We ran r2SCAN on Sn₃N₄ (tin nitride) (space group P31c) and found that its V/N is 17 A^3/atom.
We ran HSE06 on a free-standing 2D crystal of C (uniaxial strain of +2% in the sheet plane, transverse to the shortest primitive vector) and found that its calculated band-gap energy is 0.0 eV.
When Co₃Au₃Sn₂ intermetallic (space group R3m) is calculated with MACE-MPA-0 (machine-learned potential), the formation enthalpy is 0.1 eV per atom.
We ran PBE+U on PbFeCr4O8 (space group I-4m2) and found that its cell parameter a is 6.213 angstrom and its c is 8.853 angstrom.
We ran WC on PbCaTi₂O₆ (lead calcium titanium oxide) (space group I4̄2m) (keeping the PbCaHf₂O₆ lattice) (remark: doubtful) and found that its reciprocal of the direction-averaged inverse hole effective mass is 1.772 m_0.
When ordered NaTa₀.₅Nb₀.₅O₃ (space group R3̄) is calculated with LDA, the formation enthalpy is -2.9 eV per atom.
We ran SevenNet-l3i5 (machine-learned potential) on CuAgNiGa intermetallic (space group F4̄3m) and found that its lowest zone-centre optic mode frequency (negative when imaginary) is 135.6 cm⁻¹.
We ran PET-OMAD-S (machine-learned potential) on ordered Ge₀.₅Si₀.₅O₂ (space group P2₁/c) (uniaxial strain ε = -0.5% along [100]) and found that its V/N is 9 A^3/atom.